When the (010) surface of CsCO2N6 (P21/c) (ending in O over CsN, from the bulk band edges) is calculated with r2SCAN, the electron affinity (EA) is 2.97 eV.